At the DFT-HSE06 level, Sn4PbGeSi2 (Cm) (+1.5% biaxial strain in the (001) plane) shows a mean atomic volume of 30.3 Å3/atom.
According to LDA+U, AuAlI4 (I-4) has an electron effective mass m* of 0.30 mₑ.